First-principles data

A substitutional iridium impurity at the germanium site in Hf$_{3}$Ge$_{2}$ (P4/mbm) (1 in 12) was studied in rev-vdW-DF2, where its density of electronic states g(E) within roughly 0.4 eV on either side of the Fermi level equals 0.666 states/eV per atom.
Within HSE06, a neutral gold antisite on the magnesium site (site 2 of 2) in Mg$_{2}$Au (Pnma) (24-atom cell) is found to have a density of electronic states g(E) within roughly 0.4 eV on either side of the Fermi level of 0.283 states/eV per atom.
Within PBEsol, Co substituting for Fe (14-fold site) in Fe3GaAl2 (P4/mmm) (1 in 12) is found to have a density of electronic states g(E) within roughly 0.4 eV on either side of the Fermi level of 1.071 states/eV per atom, a total magnetization of the cell of 7.226 Bohr magnetons and a largest atomic spin magnetic moment of 0.920 Bohr magnetons.
A neutral Si vacancy (10-fold site) in TiTaNi2Si2 (Amm2) (24-atom cell) was studied in optB86b-vdW, where its density of electronic states g(E) within roughly 0.4 eV on either side of the Fermi level equals 0.681 states/eV per atom.
Within N12, WMo2Pt (Amm2) is found to have a density of electronic states g(E) within roughly 0.4 eV on either side of the Fermi level of 0.852 states/eV per atom.
Within TM, a neutral missing palladium atom (next to 12 Pd) in Pd$_{5}$Si (Cmcm) (36-atom cell) is found to have a density of electronic states g(E) within roughly 0.4 eV on either side of the Fermi level of 0.698 states/eV per atom.
Within PBEsol, ZrTiPt$_{2}$Si$_{2}$ (Pmc2$_{1}$) is found to have a density of electronic states g(E) within roughly 0.4 eV on either side of the Fermi level of 0.372 states/eV per atom, a modulus of rigidity (Hill average) of 106.5 GPa, an aggregate Young's modulus Y (VRH) of 271.8 GPa, a ν$_{VRH}$ of 0.276, a longitudinal sound velocity v$_{l}$ (polycrystalline) of 5.709 km/s and a v$_{t}$ (polycrystal) of 3.174 km/s.
Within HSEsol, a substitutional antimony impurity at the aluminum site in B2 RhAl (Pm$\bar{3}$m) (1 in 16) is found to have a density of electronic states g(E) within roughly 0.4 eV on either side of the Fermi level of 0.340 states/eV per atom.
Within HISS, a neutral missing molybdenum atom in Ti$_{2}$MoAl (P4/mmm) (32-atom cell) is found to have a density of electronic states g(E) within roughly 0.4 eV on either side of the Fermi level of 0.481 states/eV per atom.
Within BEEF-vdW, a substitutional cadmium impurity at the silver site in Sr$_{2}$Ir$_{3}$AgSn$_{4}$ (P$\bar{4}$m2) (1 in 4) is found to have a density of electronic states g(E) within roughly 0.4 eV on either side of the Fermi level of 0.613 states/eV per atom.
Mg$_{5}$Sc$_{6}$Al (Cmmm) was studied in HSE12s, where its density of electronic states g(E) within roughly 0.4 eV on either side of the Fermi level equals 0.726 states/eV per atom.
A substitutional lanthanum impurity at the uranium site in AlB2-type UB$_{2}$ (1 in 12) was studied in HSE06, where its density of electronic states g(E) within roughly 0.4 eV on either side of the Fermi level equals 0.504 states/eV per atom.
A neutral Ta vacancy (next to 4 Mo and 4 Ta) in Ta3Mo5 (R3m) (32-atom cell) was studied in LDA, where its density of electronic states g(E) within roughly 0.4 eV on either side of the Fermi level equals 0.675 states/eV per atom.
Within PBEsol, a substitutional gold impurity at the platinum site (site 3 of 5) in Pt$_{7}$Cu$_{5}$ (C2) (1 in 21) is found to have a density of electronic states g(E) within roughly 0.4 eV on either side of the Fermi level of 0.877 states/eV per atom.
Within WC, Fe substituting for Co (next to 9 Co and 3 Ni) in Co3Ni (P-6m2) (16.7% Fe) is found to have a density of electronic states g(E) within roughly 0.4 eV on either side of the Fermi level of 1.054 states/eV per atom, a DOS spin polarization near E$_{F}$ of -44.04 %, a total magnetization of the cell of 11.58 Bohr magnetons and a largest atomic spin magnetic moment of 2.217 Bohr magnetons.
Within PBEsol, K2CuPbN6O12 (Fmmm) (remark: doubtful) is found to have a density of electronic states g(E) within roughly 0.4 eV on either side of the Fermi level of 0.169 states/eV per atom.
ordered Sn$_{0.25}$Si$_{0.75}$ (P3m1) was studied in BLYP, where its density of electronic states g(E) within roughly 0.4 eV on either side of the Fermi level equals 0.072 states/eV per atom.
A substitutional indium impurity at the copper site (site 2 of 2) in Cu$_{3}$AsS$_{4}$ (Pmn2$_{1}$) (1 in 12) was studied in r2SCAN, where its density of electronic states g(E) within roughly 0.4 eV on either side of the Fermi level equals 0.335 states/eV per atom.
Within BEEF-vdW, tellurium on a lattice site in α-Sn (Fd$\bar{3}$m) (1 in 32) (remark: doubtful) is found to have a density of electronic states g(E) within roughly 0.4 eV on either side of the Fermi level of 0.240 states/eV per atom.
Ta$_{2}$V$_{2}$Cr$_{3}$W$_{5}$Mo$_{4}$ (I$\bar{4}$2m) was studied in optPBE-vdW, where its density of electronic states g(E) within roughly 0.4 eV on either side of the Fermi level equals 0.548 states/eV per atom.
Within r2SCAN, a substitutional zirconium impurity at the titanium site (site 2 of 3) in TiTaO$_{4}$ (Cmm2) (1 in 6) is found to have a density of electronic states g(E) within roughly 0.4 eV on either side of the Fermi level of 0.297 states/eV per atom, a DOS spin polarization near E$_{F}$ of 62.31 %, a total magnetization of the cell of 5.999 Bohr magnetons and a largest atomic spin magnetic moment of 0.804 Bohr magnetons.
A neutral titanium antisite on the palladium site in TiPdTe$_{4}$ (P$\bar{3}$m1) (24-atom cell) was studied in HISS, where its density of electronic states g(E) within roughly 0.4 eV on either side of the Fermi level equals 0.351 states/eV per atom.
Within r2SCAN, a substitutional calcium impurity at the iridium site in L10 NbIr (1 in 16) is found to have a density of electronic states g(E) within roughly 0.4 eV on either side of the Fermi level of 0.723 states/eV per atom.
Within HSE06, a neutral missing tellurium atom (4-fold site) in Pd$_{3}$Te$_{4}$ (C2/m) (28-atom cell) is found to have a density of electronic states g(E) within roughly 0.4 eV on either side of the Fermi level of 0.406 states/eV per atom.